compound & case & functional & formation energy [eV] \\
\hline
Bi2ScSbSe2Te4 & neutral Sb-on-Bi antisite (6-fold site) in a sheet, 20-atom cell, from the pure elements & PBE & 0.3 \\